r²SCAN run on In-Ga-Zn oxide (amorphous, 5:1:3 metal atomic ratio), O atom (bonded to 2 In and 1 Zn at 1.89 to 2.10 Å), defect-free, quenched sample 5 (remark: such values missed their lab check; a learned potential made the glass; the sign means little, as η is near 1) finished: ¹⁷O quadrupole coupling C_Q (eQV_zz/h) = 3.21 MHz, asymmetry parameter η of the electric field gradient tensor = 0.98
r²SCAN run on In-Ga-Zn oxide (amorphous, 1:4:1 metal atomic ratio), O atom (bonded to 4 Ga at 1.94 to 2.01 Å), defect-free, quenched sample 7 (remark: such values missed their lab check; a learned potential made the glass) finished: ¹⁷O quadrupole coupling C_Q (eQV_zz/h) = -1.54 MHz, asymmetry parameter η of the electric field gradient tensor = 0.77